Computed values

1. non-crystalline Ga-Zn oxide of metal composition Ga:Zn = 2:1, Zn atom (bonded to 4 O; 3.82 Å from the defect) at an O vacancy holding one H (charge -1; as H on metal; the missing O was bonded to 2 Ga and 2 Zn; nearest metals Ga at 1.8 Å, Zn at 2.1 Å, Zn at 2.1 Å, Ga at 2.4 Å and Ga at 3.3 Å): LAK on r²SCAN geometries (remark: such values missed their lab check; a learned potential made the glass; metals trap two of the electrons; includes a lasting rearrangement of the glass) ⁶⁷Zn quadrupole coupling C_Q (eQV_zz/h) 9.3 MHz
2. amorphous multicomponent oxide with In, Ga and Zn cations in a mole ratio of 1:4:1, O atom (bonded to 3 Ga; 2.89 Å from the defect) at an O vacancy (charge +2; the missing O was bonded to 2 Ga and 1 Zn; nearest metals Ga at 2.2 Å, Zn at 2.5 Å, Ga at 2.9 Å, Ga at 3.0 Å and Ga at 3.2 Å): DFT (r2SCAN) (remark: not checked against measurements; a learned potential made the glass; includes a lasting rearrangement of the glass; without the cell's charged background, about 0.2 eV higher per unit of positive charge; with the core hole its sign may differ) initial-state O 1s core-level binding energy shift relative to the O average in the defect-free film 0.63 eV, change in the atom's initial-state O 1s binding energy on introducing the defect -0.04 eV
3. aqueous scission of the indium–nitrogen bond in In(NH₂)₂(NH₃)-NHIn(NH₂)₂(NH₃) (a molecular model for InN) by HF in the presence of H₃O⁺, 3 further explicit waters, etchant at 1 mol/L, its parts already together, a path on which the metal first binds the new group: LC-ωPBE-D3(BJ)/SMD//B3LYP-D4 (remark: this method missed its lab check; the metal has fewer neighbors than in many solids, so may react far more easily than its film; the metal may hold too few waters; ωB97M-V's barriers on metals are below measured ones; forms with a further bridge, which can be much lower, were left out) largest free energy barrier at 25 °C measured from the reactants or any preceding minimum 86.6 kJ mol⁻¹, log10(k_Eyring/s⁻¹) per bond at 25 °C with 1 mol/L pre-associated etchant -2.4
4. wurtzite Zn₀.₆₇Mg₀.₃₃O(0001) sandwiched between short-circuited Hf(0001) electrodes, 8 cation planes thick, ordered alloy with zigzag chains of the rarer cation, hcp Hf strained to fit the film, single domain, at the interface that the polarization points away from: r²SCAN+rVV10 (remark: not checked against measurements; an interface reacted) N_contacts/A for O(film)–Hf(electrode) 55.1 per nm², minimum d(O–Hf) across the interface (film O, electrode Hf) 2.01 angstrom, average O–Hf contact length (O in the film, Hf in the electrode) 2.24 angstrom, N_contacts/A for Zn(film)–Hf(electrode) 22.0 per nm², minimum d(Zn–Hf) across the interface (film Zn, electrode Hf) 2.75 angstrom, average Zn–Hf contact length (Zn in the film, Hf in the electrode) 2.85 angstrom
5. initially bare cubic TaN(100), then modified (added F: 10.4 per nm²), recoil ejection of F from the surface, kick along the outward normal to the F atom, which has 1 F-Ta bond to the surface and is outermost, 0.77 nm² cell at 0 K: r²SCAN molecular dynamics (remark: not checked against measurements; r2SCAN probably overstates the slab's magnetism; from the kinematics of one elastic head-on hit from behind, so not a sputtering threshold) min. He ion impact energy for threshold recoil 10.4 eV, min. Ne ion impact energy for threshold recoil 5.97 eV, min. Ar ion impact energy for threshold recoil 6.83 eV, min. Kr ion impact energy for threshold recoil 9.90 eV, min. Xe ion impact energy for threshold recoil 13.5 eV, threshold electron energy for knock-on ejection 49.3 keV
6. CuAu-I ordered InGaAs2 [P-4m2], Re on Ga's site, an ordered alloy, in its lowest form at each charge: hybrid DFT (HSE06) (remark: not checked against measurements) lowest principal elastic dipole moment at charge 0 (positive sign: defect expands the lattice) -0.9 eV, P_2 (q = 0), elastic dipole tensor eigenvalue with P_1 ≤ P_2 ≤ P_3 (positive for expansion) -0.9 eV, elastic dipole tensor, max. principal value (q = 0, > 0 for expansion) -0.8 eV
7. T-phase (P4mm) KNbO₃ (001) layer between two grounded V (001) contacts, 16 cation planes thick, ending in NbO2 below and KO above, bcc V strained to fit the film, abrupt single-domain model, polarized away from the top interface: r²SCAN+rVV10 (remark: the same calculation in HSE06 missed its lab check; the electrode is strained by up to 5.8%; sensitive to the k-mesh; carriers spilled into the film in r2SCAN+rVV10, so barriers and fields reflect a pinned band edge, not the interface) Schottky barrier for electrons Φ_Bn (P away from the contact) -0.38 eV, Φ_n (P pointing toward the interface) -0.23 eV, hole barrier height for polarization directed away from the interface 2.37 eV, Φ_p (P pointing toward the interface) 2.21 eV
8. rutile SnO₂, Mo_Sn, charge 0, spin 1, about C2h symmetry, nucleus: Mo with 6 O at 2.01 to 2.06 Å, part of the defect and with the most spin: r²SCAN on HSE06 geometries (remark: not checked against measurements) quadrupole coupling constant e²qQ/h of ⁹⁵Mo 8.44 MHz
9. (110) face of silicon with every top atom singly terminated by hydrogen and a subsequent HCl loading of 3.2 nm⁻², recoil ejection of SiHCl2 from the surface, kick along the outward normal to the group SiHCl2 as a whole, which has 1 Si-Si bond to the surface and whose Si lies 1.43 Å below the highest atom, 1.25 nm² cell at 0 K, one trajectory after a recoil of 5.125 eV: r²SCAN molecular dynamics magnetic moment summed over the atomic spheres of the SiHCl₂ at 18.39 fs 0.00 Bohr magnetons, magnetic moment summed over the atomic spheres of the SiHCl₂ at 35.99 fs 0.00 Bohr magnetons, magnetic moment summed over the atomic spheres of the SiHCl₂ at 55.79 fs 0.00 Bohr magnetons, magnetic moment summed over the atomic spheres of the SiHCl₂ at 82.19 fs 0.00 Bohr magnetons, magnetic moment summed over the atomic spheres of the SiHCl₂ at 117.39 fs 0.00 Bohr magnetons
10. TiAlN₂ (titanium aluminum nitride) [I4₁/amd], Ta_Al, an ordered alloy: optB86b-vdW on r²SCAN geometries (remark: not checked against measurements) Ta impurity formation energy, referenced to bulk Ta and bulk Al -0.19 eV
11. single Ir atom adsorbed on monolayer MoSe₂: DFT (PBEsol) (remark: the same calculation in r2SCAN+rVV10 missed its lab check on barriers) lowest-barrier direction's hop activation energy 1.254 eV
12. tetragonal (P42/nmc) Hf0.75Zr0.25O2 with Al on 6.25% of the cation sites and compensating vacancies on 1.56% of the O sites, stress-free, one quasi-random Hf23Zr7Al2O63 cell: DFT-LDA (remark: the same calculation in r2SCAN+rVV10 missed its lab check; the tetragonal cell is distorted, and is tetragonal only on average) energy relative to the polar orthorhombic Pca2_1 phase 18.4 meV per formula unit